AuClIK in No. 8 by DFT (r2SCAN) => ε(0) 3.8
Cl6LiMn in No. 12, lattice parameters set to LiTcCl6 values by r²SCAN+rVV10 => magnetization M 0.25 μB per atom
AsC2SiTa4 in No. 187 by HISS+SOC => atomic volume 13.7 A^3/atom
BeCd2ZnTe4 in R3m by hybrid DFT (HSE06) (remark: without LO-TO splitting) => ω_max(Γ) 470 1/cm
Y2H2SeS3 in Pm, +1.5% uniaxial strain along [010], other dimensions held by HSE06+D3(BJ) => softest optical mode frequency at q = 0 (negative if unstable) 56.56 1/cm
Ca2Au3 in P-3m1 by DFT-PBEsol => DOS within ~0.2 eV of E_F 0.343 states/eV per atom, G_VRH 9.71 GPa, VRH Young's modulus 27.46 GPa, elastic constant C11 69.10 GPa, elastic constant C12 55.15 GPa, elastic constant C13 34.36 GPa
LiRhSbSc in No. 216 by DFT-PBEsol (remark: without LO-TO splitting) => ω_max(Γ) 379 1/cm
strontium gallate (SrGa2O4) in No. 227 by hybrid DFT (HSE06) => computed bandgap energy 3.78 eV [experiment: SrGa2O4 (phase not stated): optical gap = 4.7 eV (optical absorption)]
AlZr2 in No. 140, [100] axis strained uniaxially by +1.5% by DFT (r2SCAN) => atomic volume 21.1 A^3/atom
F3GaK in No. 2 by PBEsol+D3(BJ) (remark: doubtful) => harmonic mean of the directional hole effective masses 4.514 mₑ
CsCl2 in I4/mmm by DFT (r2SCAN) => atomic volume 39.5 A^3/atom
yttrium scandate (YScO3) in No. 74 by DFT-PBEsol => softest optical mode frequency at q = 0 (negative if unstable) -105.7 1/cm